First-principles data

Q: What does DFT (PBEsol) give for Cs substituting for K in KAuBr6 (P-1) (1 in 4)?
A: The computed largest energy gap near the Fermi level is 1.170 eV and the computed energy gap between occupied and unoccupied states is 1.170 eV.

Task: estimate the AM05 result for Bi_{Ge} in GeNi5Si (P4/mmm) (1 of 4 replaced) (remark: doubtful: it includes the strain energy of another functional's geometry).
Answer: energy of substitution 1.91 eV

Q: What does DFT (r2SCAN) give for C substituting for N in LaPdGeN (P4/nmm) (1 in 8)?
A: The energy of substitution is 2.04 eV.

Task: estimate the DFT (r2SCAN) result for Ca5In4Zn (P4/mmm).
Answer: formation energy per atom -0.50 eV/atom

Q: What does BLYP give for Pd_{Ni} in Ni2SbZr (P6_3/mmc) (1 of 16 replaced)?
A: The near-Fermi-level density of states (DOS, window half-width ≈ 0.4 eV) is 0.618 states/eV per atom.

Task: estimate the DD-r2SCANH result for CClLa2N3 (Cmmm).
Answer: computed largest energy gap near the Fermi level 3.388 eV and computed energy gap between occupied and unoccupied states 3.388 eV

Task: estimate the rev-vdW-DF2 result for a 2D form of HNbPo2 (R3m) (N = 2 layers).
Answer: ionisation energy 4.38 eV

Task: estimate the vdW-DF2 result for Ag_{Ta} in NiO6Ta2 (P4_2/mnm) (x_Ag = 12.5%).
Answer: computed energy gap between occupied and unoccupied states 0.000 eV